A Cr substitutional on Ga (CrGa) in ZnGaInO4 [P2/m] (Ga and Zn ordered in rows, charge +1, spin 1, about Cs symmetry, nucleus: In with 6 O at 2.14 to 2.23 Å, 3.61 Å from the atom with the most spin, mean of 2 alike) was studied in DD-PBE0 on HSE06 geometries (remark: the isotropic part lacks core polarization), where its isotropic ¹¹⁵In hyperfine coupling a equals 14.9 MHz and its axial ¹¹⁵In hyperfine coupling b (A∥ = a + 2b) equals 1.25 MHz.
Within r2SCAN on HSE06 geometries, a missing In atom (VIn) in zinc-blende InP [F-43m] (charge -1, spin 1, about C2v symmetry, nucleus: In with 4 P at 2.56 Å, 4.8 Å from the atom with the most spin, mean of 6 alike) (remark: a lower, rearranged state exists; the ground state is unsure; the isotropic part lacks core polarization; in a test radical the isotropic part was over 25% off the all-electron value) is found to have an isotropic ¹¹⁵In hyperfine coupling a of -7.73 MHz and an axial ¹¹⁵In hyperfine coupling b (A∥ = a + 2b) of -0.28 MHz.
N on O's site next to N on O's site in bixbyite In2O3 [Ia-3] (charge +3, spin 1/2, about C1 symmetry, nucleus: In with 4 O at 2.06 to 2.12 Å and 2 N at 2.34 to 2.40 Å, 2.4 Å from the atom with the most spin) was studied in r2SCAN on HSE06 geometries (remark: the isotropic part lacks core polarization), where its isotropic ¹¹⁵In hyperfine coupling a equals -27.3 MHz and its axial ¹¹⁵In hyperfine coupling b (A∥ = a + 2b) equals 5.64 MHz.